When rock-salt SnSe [Fm-3m] (-1.5% uniaxial strain along [001]) is calculated with LDA, the strain energy is 3.029 meV per atom and the uniaxial stress (+ tensile, − compressive) is -2.538 GPa.

When WTiO4 [Pmn21] (+2% biaxial strain in the (001) plane, other dimensions held) is calculated with PET-OMAD-S (machine-learned potential), the strain energy is 13.25 meV per atom and the mean in-plane normal stress in the tension-positive convention is 9.437 GPa.

We ran PET-OMat-S (machine-learned potential) on Ag3CuIn8 [C222] (-0.8% uniaxial strain along [100]) and found that its strain energy is 0.141 meV per atom and its uniaxial stress (+ tensile, − compressive) is -0.242 GPa.

We ran SevenNet-l3i5 (machine-learned potential) on a sheet of MnI2 (+1% uniaxial strain along a shortest lattice vector) and found that its strain energy is 0.238 meV per atom and its uniaxial stress (tension positive) is 0.155 N/m.